DFT results

Crystal & Method & Relative energy (starting structure = 0) [eV] \\
\hline
MoS2: monolayer MoS2 with 3 Mo removed, structure 11006e & PBEsol & 5.26 \\